[the study of a defect (r2SCAN+rVV10, against HSE06's band edges)] Li3PoF (#221), H interstitial (H_i): defect's formation energy in mid-gap, under the growth that favours it = 1.41 eV
[NEVPT2] Ba4Ga2TiTeO12 (#12): energy of Cr³⁺'s ⁴T2 band = 1.53 eV, energy of Cr³⁺'s ⁴T1(F) band = 2.42 eV
[r2SCAN+rVV10] NiAuGa (#99): net magnetic moment = 0.00 μB/atom
[DFT-r2SCAN] Ca3AgO (#221): shear modulus = 28 GPa, Young's modulus = 72 GPa
[r2SCAN+rVV10] Cs2ZnBe2Te4 (#72): shear modulus = 15 GPa, Young's modulus = 38 GPa
[DFT-r2SCAN] MoCrAl4 (#22): volume = 15.1 Å³/atom
[DFT-r2SCAN] BaSc8SnSb4Te5 (#10): formation energy = -1.27 eV/atom
[r2SCAN+rVV10] Pt2Bi5 (#15): bulk modulus = 76 GPa
[r2SCAN+rVV10] KSmTe2 (R-3m): density = 5.12 g/cm³, energy above competing phases = -146 meV/atom
[DFT-r2SCAN] Tl2HfO3 (#62): formation energy = -2.19 eV/atom
[DFT-r2SCAN] ScVRu2 (P4/mmm), (211) surface: work function = 3.66 eV
[DFT-r2SCAN] K3Ca12Bi4Se3Br9 (#155), (13-41) surface plane: surface energy = 0.42 J/m2
[RPBE] Sr2C2O (#62), (001) surface plane: adsorption energy of N by RPBE = 0.22 eV
[DFT-r2SCAN] Ag8Ru8O27 (P1) (remark: the magnetic order is undecided): net magnetic moment = 0.07 μB/atom
[DFT-r2SCAN] KVO2(OH)2 (P21): shear modulus = 8 GPa, Young's modulus = 22 GPa
[DFT-r2SCAN] TiNb2Al3 (#123): calculated band gap = 0.00 eV
[DFT-r2SCAN] ZrVZn4 (#216), (110) surface plane: surface energy = 1.72 J/m2
[DFT-HSE06] RhSn10Ge4SbO32 (#42): calculated band gap = 1.95 eV
[DFT-r2SCAN] CdGa2SnN4 (I-4): binding energy of a hydrogen-like donor = 9.0 meV, orbital radius of a hydrogen-like donor = 66.1 Å, static permittivity that screens a point charge = 12.1
[BEEF-vdW, on RPBE's structures] Pt3Si (Pnma), (011) surface: adsorption energy of O by BEEF-vdW = 0.42 eV, adsorption energy of C by BEEF-vdW = 2.48 eV, adsorption energy of C less that of O by BEEF-vdW = 2.07 eV
[r2SCANh] GdSc23Te12Se24 (#25): band gap by r2SCANh = 1.43 eV
[DFT-r2SCAN] ZrTc4Ge2 (#136): formation energy = -0.37 eV/atom
[HSEsol] CaHf2SiO7 (Cmcm): formation energy = -3.47 eV/atom
[DFT-r2SCAN] Be4HfN4 (#13): net magnetic moment = 0.00 μB/atom